Computed values

crystal; case; theory; remark; result
amorphous TiSi₂O₆ network; reaction Si-O + H2O → Si-OH + H-O of one molecule with one Si-O bond, at one 1.61 Å bond between the attacked Si (bonded to 4 O) and the leaving O (bonded to 1 Si and 2 Ti, at 111° and 138° to the bond), selected for its low transition state; r2SCAN+rVV10; "a learned potential made the glass; other bonds change too; counted from a lower form of the glass"; zero-point correction to the energy of the molecule beside the bond before it reacts (relative to the free gas and the empty glass) 0.12 eV
amorphous Si₅₂N₅₆H₁₆ (a model of Si-rich SiN:H at 13 at.% H concentration); reaction Si-Si + H2 → Si-H + H-Si of one molecule with one Si-Si bond, one site selected for a low-lying transition state, d(Si–Si) = 2.6 Å, attacked Si with 2 N and 2 Si neighbors, leaving Si with 1 N and 3 Si, ∠ at the latter = 109°, 112° and 126° from this bond; r2SCAN+rVV10; the glass is a bond-switching model; "zero-point correction to the energy of the molecule beside the bond before it reacts (relative to the free gas and the empty glass) 0.06 eV; zero-point correction to the reaction energy (from the free gas and the empty glass) 0.20 eV"
amorphous Si₂N₂O network; reaction Si-O + CH3OH → Si-OCH3 + H-O of one molecule with one Si-O bond, representative scissile bond of 1.64 Å, attacked Si center bearing 1 O and 3 N, departing O 2-fold coordinated by Si with a bond angle of 128°; r2SCAN+rVV10; "a learned potential made the glass; other bonds change too"; zero-point correction to the energy of the molecule beside the bond before it reacts (relative to the free gas and the empty glass) 0.17 eV
amorphous Zn2SiO4; reaction Si-O + CH3OH → Si-OCH3 + H-O of one molecule with one Si-O bond, at one 1.58 Å bond picked for a low transition state, with the attacked Si bonded to 4 O, and the leaving O to 1 Si and 1 Zn at an angle of 136° to the bond; r2SCAN+rVV10; "a learned potential made the glass; other bonds change too; counted from a lower form of the glass"; zero-point correction to the energy of the molecule beside the bond before it reacts (relative to the free gas and the empty glass) 0.11 eV